DFT results

BiSbTe3 (space group P2/m), interstitial Cu, an ordered alloy / hybrid DFT (HSE06) / shortest Cu–Te bond length, q = +1: 2.60 angstrom